M'-lutetium orthotantalate [P2/c], +2.4% biaxial strain in the (100) plane by DFT (PBEsol) => strain energy 9.684 meV per atom, mean in-plane stress σ_∥ (positive = tensile) 4.686 GPa